Simulation summary

m-gallium(II) telluride by HSE06 -> calculated band gap 1.7 eV; vs experiment: band gap = 1.7 eV (monoclinic)
Ra2BiTe (C2/m) by HSE06 -> calculated band gap 0.5 eV
Pr6Ni4O13 (Amm2) by r2SCAN+U (remark: 4f levels left out) -> calculated band gap 1.2 eV
tetragonal thallium lead lanthanum selenide TlPbLaSe₆ (I422) by r²SCAN -> volume 28 Å³/atom
Na3ZnH5 (I4/mcm) by r²SCAN -> net moment 0.0 μB/atom
hexagonal yttrium monoiodide (P-6m2) by r2SCAN+rVV10 -> net moment 0.0 μB/atom
monoclinic lanthanum cadmium zirconium oxide La₂CdZrO₆ (P2₁/c) by HSE06 -> calculated band gap 5.5 eV
orthorhombic intermetallic Mn₂Ir (Pnma) by r²SCAN -> largest atomic moment 3.73 μB, magnetisation 0.00 T, size of the spin polarisation at Fermi level 0.0 %, lead of parallel spins over the best other order -368 meV per magnetic atom